Calculated properties

RPBE predicts that Sn2Ge2SeTe3(010) surface (Cm) (10.8 Å film) has a CBM depth below vacuum of 3.75 eV.
DFT-PBEsol gives InGaAlAs3(010) surface (Imm2) (8.3 Å film) a CBM depth below vacuum of 4.03 eV.